| Formula | Symmetry | Case | Functional | Remark | Result |
|---|---|---|---|---|---|
| Pd4MnNi4 | I4/mmm | - | PBEsol+DMFT | - | largest lasting moment of a d shell in the paramagnet 3.912 μB; largest instantaneous moment of a d shell 4.016 μB |
| Ti<sub>2</sub>Ir<sub>2</sub>Co<sub>2</sub>CdGa | P-4m2 | on the lattice of Ti2Ir2Co2ZnGa | PBEsol+DMFT | - | largest lasting moment of a d shell in the paramagnet 0.445 μB; largest instantaneous moment of a d shell 1.571 μB; mass enhancement of the quasiparticles 1.624 |
| NiO (nickelous oxide) | Pca2<sub>1</sub> | on the lattice of SnO | PBEsol+DMFT | - | largest lasting moment of a d shell in the paramagnet 1.839 μB; largest instantaneous moment of a d shell 1.893 μB |
| NaLi<sub>2</sub>CrO<sub>4</sub> | I-42m | at 7.5 GPa | PBEsol+DMFT | - | largest lasting moment of a d shell in the paramagnet 0.983 μB; largest instantaneous moment of a d shell 1.804 μB; mass enhancement of the quasiparticles 2.256 |
| LiRhSi<sub>2</sub> | P2<sub>1</sub>/m | - | PBEsol+DMFT | - | largest lasting moment of a d shell in the paramagnet 0.027 μB; largest instantaneous moment of a d shell 1.118 μB; mass enhancement of the quasiparticles 1.030 |
| CoCrRhSe<sub>4</sub> | Cm | - | PBEsol+DMFT | - | largest lasting moment of a d shell in the paramagnet 3.199 μB; largest instantaneous moment of a d shell 3.446 μB |
| MnAlB | C2/m | - | PBEsol+DMFT | - | largest lasting moment of a d shell in the paramagnet 0.191 μB; largest instantaneous moment of a d shell 1.868 μB; mass enhancement of the quasiparticles 1.341 |
| Ca<sub>2</sub>Ru<sub>2</sub>O<sub>7</sub> | Fd-3m | - | PBEsol+DMFT | - | largest lasting moment of a d shell in the paramagnet 1.816 μB; largest instantaneous moment of a d shell 2.316 μB |
| ordered Mo<sub>0.5</sub>W<sub>0.5</sub>Si<sub>2</sub> | P4/nmm | +1% biaxial strain in the (001) plane | PBEsol+DMFT | - | largest lasting moment of a d shell in the paramagnet 0.085 μB; largest instantaneous moment of a d shell 1.666 μB; mass enhancement of the quasiparticles 1.030 |
| Cr<sub>3</sub>Ru<sub>4</sub>Zn | R-3m | - | PBEsol+DMFT | - | largest lasting moment of a d shell in the paramagnet 1.194 μB; largest instantaneous moment of a d shell 2.327 μB; mass enhancement of the quasiparticles 1.887 |
| Rh<sub>4</sub>AuIn<sub>3</sub> | P4/mmm | - | PBEsol+DMFT | - | largest lasting moment of a d shell in the paramagnet 0.065 μB; largest instantaneous moment of a d shell 1.157 μB; mass enhancement of the quasiparticles 1.183 |
| TaRh2Al | P4/mmm | - | PBEsol+DMFT | - | largest lasting moment of a d shell in the paramagnet 0.000 μB; largest instantaneous moment of a d shell 1.185 μB; mass enhancement of the quasiparticles 1.040 |
| Mo<sub>3</sub>Al<sub>3</sub>Co<sub>2</sub> | Pmm2 | - | PBEsol+DMFT | - | largest lasting moment of a d shell in the paramagnet 0.297 μB; largest instantaneous moment of a d shell 1.774 μB; mass enhancement of the quasiparticles 1.359 |
| W2Ir3Co3 | P-6m2 | +0.75% biaxial strain in the (11-20) plane | PBEsol+DMFT | - | largest lasting moment of a d shell in the paramagnet 0.344 μB; largest instantaneous moment of a d shell 1.500 μB; mass enhancement of the quasiparticles 1.470 |
| Mn<sub>2</sub>Ag<sub>3</sub> | I4/mmm | - | PBEsol+DMFT | not the ground state | largest lasting moment of a d shell in the paramagnet 3.885 μB; largest instantaneous moment of a d shell 3.953 μB |
| MnFeS<sub>2</sub> | P-4m2 | -1% biaxial strain in the (001) plane | PBEsol+DMFT | not the ground state | largest lasting moment of a d shell in the paramagnet 1.813 μB; largest instantaneous moment of a d shell 2.629 μB; mass enhancement of the quasiparticles 3.242 |
| NiSn<sub>2</sub> | I4/mcm | - | PBEsol+DMFT | - | largest lasting moment of a d shell in the paramagnet 0.043 μB; largest instantaneous moment of a d shell 0.953 μB; mass enhancement of the quasiparticles 1.148 |
| Fe<sub>3</sub>CoN<sub>4</sub> | P-43m | - | PBEsol+DMFT | - | largest lasting moment of a d shell in the paramagnet 0.262 μB; largest instantaneous moment of a d shell 1.838 μB; mass enhancement of the quasiparticles 1.407 |
| MgFe<sub>2</sub>Pd<sub>9</sub> | I4/mmm | I4/mmm order with 56% unlike pairs | PBEsol+DMFT | - | largest lasting moment of a d shell in the paramagnet 2.971 μB; largest instantaneous moment of a d shell 3.080 μB |
| Hf<sub>3</sub>Ti<sub>3</sub>CoSeS | P-6 | - | PBEsol+DMFT | - | largest lasting moment of a d shell in the paramagnet 0.110 μB; largest instantaneous moment of a d shell 1.615 μB; mass enhancement of the quasiparticles 1.144 |
| La<sub>2</sub>NiO<sub>4</sub> | I4/mmm | +3.6% shear strain between [100] and [001] | PBEsol+DMFT | not the ground state | largest lasting moment of a d shell in the paramagnet 1.825 μB; largest instantaneous moment of a d shell 1.880 μB |
| CoNi<sub>7</sub>B<sub>4</sub> | Amm2 | -1% uniaxial strain along [001] | PBEsol+DMFT | - | largest lasting moment of a d shell in the paramagnet 0.373 μB; largest instantaneous moment of a d shell 1.459 μB; mass enhancement of the quasiparticles 1.468 |
| SrV<sub>2</sub>MoO<sub>8</sub> | C2/m | -2.25% biaxial strain in the (010) plane, other dimensions held | PBEsol+DMFT | - | largest lasting moment of a d shell in the paramagnet 1.390 μB; largest instantaneous moment of a d shell 1.958 μB |
| Y<sub>3</sub>MnAl<sub>3</sub>Si<sub>2</sub> | P-62m | - | PBEsol+DMFT | - | largest lasting moment of a d shell in the paramagnet 2.510 μB; largest instantaneous moment of a d shell 2.920 μB |